Computed values

| formula | symmetry | method | lattice energy [kJ/mol] |
|---|---|---|---|
| O18 S6 | R-3, #148 | r²SCAN+D4 | 124.4 |